HfO$_{2}$/SiO$_{2}$/Si(110) stack, interface 4, the lower (110) face of Si against SiO2 by HSE (remark: one small model of the interface; this method missed its lab check) → valence band offset of silicon with amorphous SiO$_{2}$, as VBM of silicon minus VBM of the amorphous SiO$_{2}$ 3.59 eV, conduction band edge offset between Si and amorphous SiO$_{2}$ (positive when the Si edge is lower) 2.75 eV